Calculated properties

According to LDA, a 2D sheet of vanadium tungsten selenide (VWSe$_4$) (+4% biaxial strain in its plane) has a magnetic moment of 0.00 μ_B/atom.